Compound	Symmetry	Case	Method	Result
MgPbGe2N4	Cm	at 7.5 GPa	PBE	cell parameter a 8.956 Å; length of lattice vector b 5.556 Å; c-axis length 5.163 Å; crystal density 6.727 g/cc; ⟨dNN⟩ 1.916 Å; shortest Pb–neighbor distance in the first coordination shell 2.270 Å
TiHfSi	P63/mmc	+1.2% (0001) biaxial strain	PBEsol	cell parameter a 4.545 Å; c-axis length 5.533 Å; crystal density 8.538 g/cc; ⟨dNN⟩ 2.671 Å; shortest Hf–neighbor distance in the first coordination shell 2.766 Å; maximum first-shell Hf–neighbour separation r_max 2.966 Å